First-principles data

1. hexagonal HfB₂, Sc replacing Hf, site fraction 1/8: DFT-r2SCAN lattice constant a 3.135 Å, lattice constant c 3.480 Å, mean distance from the doped site to its 12 nearest neighbours 2.509 Å, change in volume per atom 0.140 %